Computed values

Q: What does r2SCAN with HSE06 band edges give for the carbon self-interstitial (Cᵢ) in aluminum tetraoxycarbide (Al₄CO₄) [Cmc2₁]?
A: The N_unpaired (q = +2) is 0.00, the N_unpaired (q = +1) is 1, the N_unpaired (q = 0) is 2, the N_unpaired (q = -1) is 1 and the N_unpaired (q = -2) is 0.00.